formula & system & theory & remark & reaction energy at infinite separation of the adsorbed species [eV] \\
\hline
reaction RhO(hfac)* → Rh(hfac)* + O* on Rh(211) & hfac: hexafluoroacetylacetonate & optB88-vdW//rev-vdW-DF2 & this method puts whole depositions too far uphill & -0.02 \\